Simulation summary

At the r2SCAN+DMFT on the frontier bands at 600 K with U = 3.9 eV and J = 0.49 eV, paramagnetic level, AlVO3 (space group R-3) (u: 3.9, j: 0.49, bands: r2scan, kelvin: 600) shows a paramagnet's lasting local moment along one axis by DMFT on the frontier bands of 2 μB.
At the r2SCAN+DMFT on the frontier bands at 600 K with U = 3.1 eV and J = 0.32 eV, paramagnetic level, Dy2Mo2O7 (space group Fd-3m) (u: 3.1, j: 0.32, bands: r2scan, kelvin: 600) (remark: 4f moments left out) shows a paramagnet's lasting local moment along one axis by DMFT on the frontier bands of 2 μB.